Simulation summary

IrN2 (P21/c), -0.5% uniaxial strain along [010] by hybrid DFT (HSE06) => lattice constant a 4.820 Å, lattice constant b 4.861 Å, lattice constant c 4.861 Å, density 13.50 g/cm³, mean distance to the nearest neighbour 1.617 Å, shortest distance from Ir to its first shell of neighbours 2.028 Å
GeSn3TeSe3 (Imma), Imma ordering, 50% unlike pairs by SG4 (remark: doubtful: it includes the strain energy of another functional's geometry) => energy relative to the Amm2 order 4.567 meV/atom